{"compound": "indium telluride In2Te", "space_group": "No. 42", "system": "shear strain of +5.4% between the [100] and [010] directions", "method": "HSE", "DOS within ~0.2 eV of E_F [states/eV per atom]": 0.243, "average v_F [10⁵ m/s]": 7.932}